Th2Ni17-type Ni17Y2 by DFT-r2SCAN → net magnetization 0.5 μB/atom [experiment: saturation moment per atom = 0.242 μB (magnetic measurement)]
Al21NiLaNa2O35 in P-1 by DFT-r2SCAN → net magnetization 0.0 μB/atom
AlRbSi in P4/nmm by r²SCAN+rVV10 → net magnetization 0.0 μB/atom
wolframite-type gallium orthotantalate by DFT-HSE06 → net magnetization 0.0 μB/atom
W2TlCsO8 in P-3 by r²SCAN+U → net magnetization 0.0 μB/atom
Ir15Pd2Ag15S32 in P2/m by DFT-r2SCAN → net magnetization 0.0 μB/atom
Cr7Se12 in C2/m by DFT-r2SCAN (remark: the magnetic order is undecided) → net magnetization 0.7 μB/atom
Zr2TeI2 in R-3m by optB86b-vdW → net magnetization 0.0 μB/atom
Nb2SeS5 in P-1 by r²SCAN+rVV10 → net magnetization 0.0 μB/atom
MoZn6Hg12O17 in Cm by DFT-r2SCAN → net magnetization 0.0 μB/atom
LuCuS2 in P63mc by DFT-r2SCAN → net magnetization 0.0 μB/atom
Ga2Sr3As2S2 in R-3m by DFT-r2SCAN → net magnetization 0.0 μB/atom
CaBaSi in P4/nmm by optB86b-vdW → net magnetization 0.0 μB/atom
AgBa5Si2O in I4/mcm by r²SCAN+rVV10 → net magnetization 0.0 μB/atom
Th3B4O12 in I-43d by DFT-r2SCAN → net magnetization 0.0 μB/atom
As15Te2S16Br15 in P1 by HSE06+D3 → net magnetization 0.0 μB/atom